Calculated properties

| Compound | Symmetry | System | lab value | Method | Remark | Result |
|---|---|---|---|---|---|---|
| Pt3Ag2Cu | P-3m1 | - | - | DFT-HSE06 | - | formation energy per atom -0.14 eV per atom |
| MnGaGe | P4/nmm | +2.25% shear strain between [110] and [001] | unstrained MnGaGe (Cu2Sb type, P4/nmm): saturation moment per atom 0.553 μB | HSE12s | - | magnetic moment per atom 1.39 μ_B/atom |
| Hf4RuCo | I422 | - | - | HSE03 | - | computed band gap 0.00 eV |
| AgInI4 | I-4 | - | - | DFT-r2SCAN | without LO-TO splitting | highest Γ-point phonon frequency 176 1/cm |
| Sc3AlO | Pmmm | fixed Sc3InO cell | - | DFT-PBEsol | - | room-temperature resistivity 31.0 μΩ-cm |
| KBaSeBr | P4/mmm | - | - | DFT-r2SCAN | - | lowest optical phonon frequency at Γ (imaginary shown as negative) 47.90 1/cm; orientation-averaged phonon thermal conductivity at 300 K 4.181 W/(m K); lattice thermal conductivity perpendicular to the c axis at 300 K 4.405 W/(m K); lattice thermal conductivity in the c direction at 300 K 3.734 W/(m K); directionally averaged lattice thermal conductivity at 300 K without isotope scattering 4.241 W/(m K) |
| Pb2ZnSnTe4 | R3m | - | - | PET-MAD-S 1.6 (machine-learned potential) | without LO-TO splitting | highest Γ-point phonon frequency 148 1/cm |
| CsAuSe2O8 | P-1 | - | - | DFT-PBEsol | - | computed band gap 2.08 eV |